Calculated properties

PET-OMat-S+D3(BJ) (machine-learned potential) run on Hf₂S₄Se₆Sn₃ (P3m1, #156), biaxially strained by +1.5% in the (0001) plane finished: strain energy = 4.246 meV per atom, half-trace of the in-plane stress tensor (compression negative) = 1.857 GPa
SevenNet-0+D3(BJ) (machine-learned potential) run on AlCu₂GaS₄ (I4̄, #82), -1.5% uniaxial strain parallel to [110] finished: strain energy = 1.034 meV per atom, uniaxial stress (tension positive) = -1.220 GPa
SevenNet-l3i5 (machine-learned potential) run on Fe9Al8In4 (P1), +0.75% biaxial strain in the (100) plane finished: strain energy = 0.878 meV per atom, half-trace of the in-plane stress tensor (compression negative) = 1.235 GPa
PET-OMat-S+D3(BJ) (machine-learned potential) run on PtSiZr (Pnma, #62), -1% uniaxial strain parallel to [001] finished: strain energy = 1.495 meV per atom, uniaxial stress (tension positive) = -3.026 GPa